Ba3SrS2H4 (Cm) was studied in DFT-r2SCAN, where its hole mass (harmonic mean over directions) equals 0.701 m_e, its shear modulus (Hill average) equals 21.96 GPa, its Young's modulus (Hill average) equals 55.02 GPa, its energy of mixing from Ba2SH2 and Sr2SH2 in the P-3m1 structure equals 9.795 meV/atom, its Poisson's ratio (Hill average) equals 0.253 and its longitudinal speed of sound in a polycrystal equals 4.168 km/s. Within DFT-r2SCAN, In$_2$CdSiAs$_4$ (I$\bar{4}$2m) is found to have a hole mass (harmonic mean over directions) of 0.120 m_e, a shear modulus (Hill average) of 31.51 GPa, a Young's modulus (Hill average) of 80.95 GPa, an elastic constant C11 of 93.10 GPa, an elastic constant C12 of 46.77 GPa and an elastic constant C13 of 49.83 GPa. Within EV93, TiZr$_2$S$_4$Se$_2$ (Cm) is found to have a hole mass (harmonic mean over directions) of 0.306 m_e. LaYCu2Hf4N8 (Amm2) was studied in r2SCAN+SOC, where its hole mass (harmonic mean over directions) equals 0.612 m_e.